Calculated properties

Formula	Symmetry	System	Theory	Result	experiment
CdLi2Se4Sn(1 1 2) slab	I-42m	-	r²SCAN+rVV10	surface energy per unit area 0.65 J m-2	-
B2 nickel beryllide	-	no spin	r²SCAN	mass per unit volume 6.48 g/cm3; cohesive energy 4.69 eV per atom; electronic density of states at the Fermi level N(EF) 0.535 per eV per atom	NiBe (Pm-3m): density = 6.252 g/cm³ (X-ray density)
GeInSe	R-3m	-	r²SCAN+rVV10	G 20 GPa; Young's modulus 51 GPa	-
Hf3N2Ta	Cmcm	-	HSE06	calculated bandgap energy 0.00 eV	-